Crystal & Case & Theory & Nuclear quadrupole coupling constant (NQCC) of gallium-69 [MHz] & Spin density integrated over the atom's Voronoi cell [electrons] \\
\hline
GaN (gallium nitride) & Nb-on-Ga substitution, charge 0, spin 1, about C3v symmetry, nucleus: Ga with 4 N at 1.94 to 1.97 Å, 3.09 Å from the atom with the most spin, mean of 3 alike & DD-PBE0 on HSE06 geometries & -5.96 & 0.015 \\